When the silicon (111)/strontium monogermanide interface is calculated with r2SCAN meta-GGA, the interfacial energy is 0.30 J/m^2.
When the silicon (100)/nickel antimonide interface is calculated with r2SCAN meta-GGA, the interfacial energy is 0.73 J/m^2.
When the germanium (100)/IrGe interface is calculated with r2SCAN meta-GGA, the interfacial energy is 0.91 J/m^2.
We ran r2SCAN meta-GGA on PtGa2 on ZnTe(001) and found that its interfacial energy is 0.75 J/m^2.
When W2B on 6H-SiC(000-1) is calculated with r2SCAN meta-GGA, the interfacial energy is 2.85 J/m^2.
We ran r2SCAN meta-GGA on HfSi2 on Si(110), with segregated C and found that its interfacial energy is 1.43 J/m^2.
When BaSi6 on 6H-SiC(0001) is calculated with r2SCAN meta-GGA, the interfacial energy is 1.16 J/m^2.
When ScIr on AlSb(110) is calculated with r2SCAN meta-GGA, the interfacial energy is 0.58 J/m^2.
We ran r2SCAN meta-GGA on the beryllium telluride (001)/V3Sn interface and found that its interfacial energy is 1.08 J/m^2.
We ran r2SCAN meta-GGA on the α-Ga2O3 (0001)/titanium aluminide interface and found that its interfacial energy is -3.77 J/m^2.
When Ti4P3 on O-terminated diamond(001) is calculated with r2SCAN meta-GGA, the interfacial energy is -3.56 J/m^2.
When the silicon (110)/VIr interface is calculated with r2SCAN meta-GGA, the interfacial energy is 0.32 J/m^2.